Simulation summary

Rb2Ce2ZrSe6 (space group C2/m) by r²SCAN+rVV10 => magnetic moment per atom 0.0 μ_B/atom
LiRhTeO6 (space group P-31c) by r²SCAN => magnetic moment per atom 0.0 μ_B/atom
Sr2SnIrO6 (space group P2_1/c) by r²SCAN => magnetic moment per atom 0.0 μ_B/atom
C16H38Cl2CuN6O8 (space group P-1) by r²SCAN+rVV10 => magnetic moment per atom 0.0 μ_B/atom
Sr2ScPuO6 (space group P21/c) by r²SCAN => magnetic moment per atom 0.3 μ_B/atom
Ba2ScNpSe6 (space group P2_1/c) by r²SCAN+rVV10 => magnetic moment per atom 0.0 μ_B/atom
Li2NiCr3O8 (space group R-3m) by r²SCAN+U => magnetic moment per atom 0.6 μ_B/atom
Sr12P5N2 (space group C2/m) by r²SCAN+rVV10 => magnetic moment per atom 0.1 μ_B/atom
ordered In0.5Ga0.5CrO3 (space group R3) by r²SCAN+U => magnetic moment per atom 0.6 μ_B/atom
(ClO2)RhF5 (space group P2_1/c) by r²SCAN+rVV10 => magnetic moment per atom 0.1 μ_B/atom
Rb3Pu(PO4)2 (space group C2/m) by r²SCAN+U => magnetic moment per atom 0.4 μ_B/atom
Eu3UO7 (space group P-1) by r²SCAN => magnetic moment per atom 1.7 μ_B/atom
orthorhombic KGdF4 by r²SCAN => magnetic moment per atom 1.2 μ_B/atom
Ti2Ni9Ir (space group C2/m) by r²SCAN => magnetic moment per atom 0.2 μ_B/atom
FrIrCl6 (space group R-3m) by r²SCAN+rVV10 => magnetic moment per atom 0.2 μ_B/atom
BiCoRhO6 (space group P312) by r²SCAN+U => magnetic moment per atom 0.2 μ_B/atom
BaZn3F9 (space group P6/mmm) by r²SCAN => magnetic moment per atom 0.1 μ_B/atom
MnFe2F6 (space group P4_2/mnm) by r²SCAN+U => magnetic moment per atom 0.0 μ_B/atom
HfNi3Pt4 (space group I4/mmm) by r²SCAN => magnetic moment per atom 0.3 μ_B/atom
LiTlUS3 (space group Cmcm) by r²SCAN => magnetic moment per atom 0.3 μ_B/atom
Cs4CrCl6 (space group P4/mnc) by r²SCAN+U+rVV10 => magnetic moment per atom 0.4 μ_B/atom
CoCu (space group P-3m1) by r²SCAN => magnetic moment per atom 0.0 μ_B/atom
Y2FeCo2 (space group Immm) by r²SCAN => magnetic moment per atom 0.0 μ_B/atom
Tl5Ce2F12 (space group C2/m) by r²SCAN+U => magnetic moment per atom 0.1 μ_B/atom